Calculated properties

Calculations on Zr2WAl2 (P4/mbm) with PET-MAD-S 1.6 (machine-learned potential) yield a mean atomic volume of 18.5 A^3/atom.
With LDA, we obtain for Sn4B2TeSe (P-6m2) (on the lattice of Sn4C2TeSe) an electronic DOS in a window of about ±0.2 eV centered on the Fermi energy of 0.309 states/eV per atom.